{"formula": "Re2RbCsN4F4", "sg": "C2", "xc": "revTPSS", "remark": "doubtful: it includes the strain energy of another functional's geometry", "formation energy from the elements [eV atom⁻¹]": -0.94}
{"formula": "tantalum sulfide (TaS2)", "case": "nanosheet", "xc": "r²SCAN", "DOS within ~0.4 eV of E_F [states/eV per atom]": 0.427}
{"formula": "Nb", "sg": "I4/mmm", "case": "W_Nb defect, +1.5% (001) epitaxial strain, dopant fraction 1/32", "xc": "GGA-PBEsol", "ΔE_sub [eV]": -0.06}
{"formula": "tantalum tungsten sulfide (TaWS4)", "sg": "P-6m2", "xc": "LDA", "DOS within ~0.4 eV of E_F [states/eV per atom]": 0.331}
{"formula": "barium cobalt nickel oxide (Ba2CoNiO5)", "sg": "P4/mmm", "xc": "WC", "V/N [Å³/atom]": 13.1}
{"formula": "cobalt nickel arsenide (CoNiAs2)", "sg": "Pnnm", "xc": "LDA", "remark": "doubtful: it includes the strain energy of another functional's geometry", "formation energy from the elements [eV atom⁻¹]": -0.30}
{"formula": "indium aluminum gallium sulfide (InAlGa2S6)", "sg": "Cm", "case": "(010) surface, 7.4 Å thin film", "xc": "HSE06@PBE", "theoretical min. direct gap [eV]": 1.748}
{"formula": "rock-salt SnTe", "sg": "Fm-3m", "case": "(110) surface, 11.3 Å film", "xc": "HSE06", "remark": "doubtful: the step to a band edge, which was taken from another method's bands, may not hold here", "theoretical band-gap energy [eV]": 0.00, "expt.": "bulk SnTe (NaCl type, Fm-3m): band gap = 0.18 eV (at L)"}
{"formula": "GaIn3Se3S", "sg": "P3m1", "case": "Si_Ga defect, 1 out of 4", "xc": "LDA", "remark": "doubtful: it includes the strain energy of another functional's geometry", "ΔE_sub [eV]": 1.49}
{"formula": "indium iodide (InI)", "sg": "Cmcm", "case": "(001) surface, 14.1 Å thin film", "xc": "HSE06", "ionization potential (IP) [eV]": 5.40}
{"formula": "GeSiO4", "sg": "P-42_1m", "case": "(100) surface, 8.7 Å thin film", "xc": "HSE06@PBE", "ionization potential (IP) [eV]": 9.78}
{"formula": "Ga3PBi2", "sg": "Imm2", "case": "(100) surface, 4.2 Å thin film", "xc": "LDA", "ionization potential (IP) [eV]": 4.91}
{"formula": "niobium zirconium titanium silicide (NbZr2TiSi4)", "sg": "Pm", "xc": "PET-OMAD-S (machine-learned potential)", "formation energy from the elements [eV atom⁻¹]": -0.89}
{"formula": "rock-salt BaO", "case": "(110) surface, 11.9 Å thin film", "xc": "PBE+D4", "remark": "doubtful: it includes the strain energy of another functional's geometry", "specific surface energy [J/m^2]": 0.81}
{"formula": "ZnSiPAs", "sg": "R3m", "case": "(11-20) surface, 7.7 Å thin film", "xc": "WC", "conduction band minimum below the vacuum level [eV]": 4.68}
{"formula": "Ru3Pt", "sg": "Imm2", "xc": "LDA", "remark": "doubtful: it includes the strain energy of another functional's geometry", "formation energy from the elements [eV atom⁻¹]": 0.06}
{"formula": "Ga5P3As2", "sg": "Cm", "case": "neutral As vacancy (site 1 of 2), 30-atom cell", "xc": "PBEsol+D3(BJ)", "remark": "doubtful", "M_tot per cell [μB]": 0.000, "highest spin moment of any atom [μB]": 0.000}
{"formula": "tantalum tungsten molybdenum phosphide (TaW2MoP4)", "sg": "Pmm2", "xc": "PET-MAD-S 1.6 (machine-learned potential)", "G_H [GPa]": 117.9, "isotropic Young's modulus in the Voigt–Reuss–Hill (VRH) scheme [GPa]": 298.9, "Poisson's ratio (Voigt–Reuss–Hill average)": 0.268}
{"formula": "GeFe2O4", "sg": "Fd-3m", "case": "Ga substituting for Ge, 1 in 4", "xc": "GGA-PBE", "ΔE_sub [eV]": -1.09}
{"formula": "zinc-blende AlAs", "sg": "F-43m", "case": "(110) surface, 10.1 Å film", "xc": "vdW-DF-C09", "conduction band minimum below the vacuum level [eV]": 4.46, "expt.": "AlAs (F-43m): electron affinity = 3.5 eV (300 K)"}
{"formula": "hafnium titanium boride (HfTiB2)", "sg": "P2_1/m", "case": "B_i× defect, supercell of 32 atoms", "xc": "GGA-PBE", "max. displacement of host atoms [Å]": 0.405}
{"formula": "MoO3", "sg": "P6/mmm", "xc": "GGA-PBEsol", "formation energy from the elements [eV atom⁻¹]": -1.90, "expt.": "MoO3 (molybdite, Pnma): formation enthalpy = -745.2 kJ/mol (298 K)"}
{"formula": "CoCu", "sg": "P-6m2", "xc": "GGA-PBEsol", "bulk modulus B [GPa]": 203}
{"formula": "tantalum molybdenum carbide (Ta3Mo2C5)", "sg": "C2/m", "case": "Nb_Ta defect (site 1 of 2), 1 out of 9", "xc": "GGA-PBEsol", "remark": "doubtful: the cells may differ in a second way, such as a distortion that only some of them made, so their differences needn't come from the stated change", "DOS within ~0.4 eV of E_F [states/eV per atom]": 0.379}
{"formula": "BaPbTi2O6", "sg": "I4mm", "case": "N substituting for O (next to 1 Ti), 1 in 18", "xc": "AM05", "remark": "doubtful: it includes the strain energy of another functional's geometry", "ΔE_sub [eV]": 4.94}
{"formula": "niobium carbide (NbC)", "sg": "I4/mmm", "case": "biaxially strained by +0.75% in the (001) plane", "xc": "GGA-PBE", "a-axis lattice constant [Å]": 3.189, "cell length c [Å]": 4.466}
{"formula": "strontium titanium tin oxide (Sr2TiSnO6)", "sg": "I4/m", "case": "V_Sr× defect, supercell of 30 atoms", "xc": "r2SCAN+D3(BJ)", "theoretical largest spacing between adjacent energy levels near the Fermi level [eV]": 3.297, "theoretical ε(lowest unoccupied) − ε(highest occupied) [eV]": 0.000}
{"formula": "Sn3GeC4", "case": "nanosheet", "xc": "GGA-PBEsol", "formation energy from the elements [eV atom⁻¹]": 1.26}
{"formula": "lithium rhodium arsenide (LiRh2As)", "sg": "Fm-3m", "xc": "LDA", "DOS within ~0.2 eV of E_F [states/eV per atom]": 0.582, "average Fermi velocity [10⁵ m/s]": 2.708}
{"formula": "YGa2", "sg": "P6/mmm", "case": "neutral Y vacancy, 24-atom cell", "xc": "r²SCAN", "DOS within ~0.4 eV of E_F [states/eV per atom]": 0.408}
{"formula": "copper telluride (CuTe)", "sg": "Fm-3m", "case": "(110) surface, 3.8 Å thin film", "xc": "PET-MAD-S 1.6 (machine-learned potential)", "specific surface energy [J/m^2]": 0.41}
{"formula": "cubic PdSe2", "case": "(111) surface, 11.0 Å thin film", "xc": "GGA-PBE", "DOS within ~0.2 eV of E_F [states/eV per atom]": 0.703}